{"compound": "TaTiSi2", "space_group": "P21/m", "system": "superlattice with a 4 + 4 repeat", "method": "DFT-PBEsol", "D(E) averaged from about 0.4 eV below to about 0.4 eV above EF [states/eV per atom]": 0.505}